Computed values

Co1 Mn1 Ni4 (No. 47) by PBEsol -> volume 11 Å3/atom
Co5 Si1 (No. 65), nonmagnetic calculation by PBEsol -> electronic DOS in a window of about ±0.4 eV centered on the Fermi energy 1.663 states/eV per atom, energy relative to the ferromagnetically initialized state 37.53 meV per Co atom
Hg2Pt2Ga (P4/mbm) by PET-OMat-S (machine-learned potential) -> energy relative to the Immm phase 54.45 meV per atom
Al1 Gd2 Ge1 Ni8 (No. 71) by PBEsol -> volume 14 Å3/atom